First-principles data

* cesium lithium rhodium chloride (Cs2LiRhCl6) (P-3m1), neutral point defect O(i), 30-atom cell, from the pure elements: SevenNet-0 (machine-learned potential) energy of formation 0.8 eV
* ZrCuSn (Pnma), (010) surface, 6.5 Å film: LDA (remark: doubtful: it includes the strain energy of another functional's geometry) surface formation energy 1.9 J/m^2